DFT results

monoclinic B3O4NH2 [C2] by hybrid DFT (HSE06) → theoretical E_gap 9.2 eV
tetragonal barium cadmium hydride (Ba2CdH6) [I4/mmm] by an optimally tuned hybrid with spin-orbit coupling → theoretical E_gap 2.8 eV